Simulation summary

Task: estimate the harmonic transition-state theory on optB88-vdW//rev-vdW-DF2 result for the reaction CH3N(C)CHCHO* → CH3N(C)CHCO* + H* on Co(0001) (remark: the same calculation in rev-vdW-DF2 missed its lab check on barriers).
Answer: log10(k$_f$/s⁻¹) at 200 °C 6.1, log10(k$_f$/s⁻¹) at 300 °C 7.2, log10(k$_f$/s⁻¹) at 400 °C 8.0 and common logarithm of the rate constant of the back reaction in s⁻¹ per site, at 300 °C and unit coverages 5.7